Crystal, System, Theory, Remark, Result
amorphous indium gallium zinc oxide with an atomic ratio of In:Ga:Zn = 1:1:2, "O atom (bonded to 1 In, 1 Ga and 1 Zn; 3.79 Å from the defect) at interstitial H (charge -1; as a hydroxyl; nearest metals Zn at 2.5 Å, In at 2.6 Å, Zn at 2.6 Å, Zn at 2.9 Å and Zn at 3.0 Å)", HSE06 on r2SCAN geometries, "such values missed their lab check; a learned potential made the glass; it may ionize in a larger cell; metals trap two of the electrons, and in HSE06 such forms are almost never as stable as charge +1; includes a lasting rearrangement of the glass; the sign means little, as η is near 1", quadrupole coupling C_Q of ¹⁷O -2.87 MHz
low-density amorphous InGaZnO4 (5.24 g/cm³), "O atom (bonded to 3 In and 1 Ga; 2.83 Å from the defect) at interstitial H (charge +1; as a hydroxyl; nearest metals Zn at 2.5 Å, Zn at 2.5 Å, In at 2.8 Å, In at 2.8 Å and Ga at 2.9 Å)", HSE06 on r2SCAN geometries, such values missed their lab check; a learned potential made the glass; includes a lasting rearrangement of the glass, quadrupole coupling C_Q of ¹⁷O -1.47 MHz
amorphous In-Ga-Zn oxide (In:Ga:Zn = 3:1:1), "O atom (bonded to 1 Ga and 2 Zn; 2.73 Å from the defect) at an O vacancy holding one H (charge +1; as H on metal; the missing O was bonded to 1 In and 3 Zn; nearest metals In at 2.0 Å, Zn at 2.1 Å, Zn at 2.2 Å, Zn at 2.7 Å and Zn at 3.2 Å)", LAK on r2SCAN geometries, "such values missed their lab check; a learned potential made the glass; the sign means little, as η is near 1", quadrupole coupling C_Q of ¹⁷O 4.00 MHz
amorphous In2O3, "O atom (bonded to 3 In; 3.78 Å from the defect) at interstitial H (charge +1; as a hydroxyl; nearest metals In at 2.6 Å, In at 2.8 Å, In at 2.9 Å, In at 3.2 Å and In at 3.3 Å)", DFT-r2SCAN, such values missed their lab check; a learned potential made the glass, quadrupole coupling C_Q of ¹⁷O 5.14 MHz; field-gradient asymmetry η 0.36
amorphous indium gallium zinc oxide with an atomic ratio of In:Ga:Zn = 3:1:2, "O atom (bonded to 3 In and 1 Zn; 2.94 Å from the defect) at interstitial H (charge +1; as a hydroxyl; nearest metals In at 2.4 Å, In at 2.6 Å, In at 2.8 Å, In at 2.9 Å and In at 3.4 Å)", HSE06 on r2SCAN geometries, such values missed their lab check; a learned potential made the glass, quadrupole coupling C_Q of ¹⁷O -2.98 MHz
amorphous indium gallium zinc oxide with an atomic ratio of In:Ga:Zn = 2:2:1, "O atom (bonded to 1 In, 1 Ga and 1 Zn at 1.83 to 2.13 Å) (the higher in coupling of 2 such), no defects, quench #1", r2SCAN with semicore states, such values missed their lab check; a learned potential made the glass, quadrupole coupling C_Q of ¹⁷O 5.37 MHz
amorphous In-Zn-O with In:Zn = 1:5, "O atom (bonded to 1 In and 3 Zn; 3.55 Å from the defect) at an O vacancy holding two H (charge +2; as one H on metal and a hydroxyl; the missing O was bonded to 1 In and 3 Zn; nearest metals Zn at 1.9 Å, Zn at 2.2 Å, In at 2.3 Å, Zn at 2.8 Å and Zn at 3.1 Å)", DFT-r2SCAN, "such values missed their lab check; a learned potential made the glass; the sign means little, as η is near 1", quadrupole coupling C_Q of ¹⁷O 2.74 MHz; field-gradient asymmetry η 0.97
amorphous Ga-Zn-O with Ga:Zn = 2:1, "O atom (bonded to 2 Ga and 1 Zn at 1.88 to 2.13 Å), no defects, quench #1", DFT-r2SCAN, such values missed their lab check; a learned potential made the glass, quadrupole coupling C_Q of ¹⁷O -3.85 MHz; field-gradient asymmetry η 0.73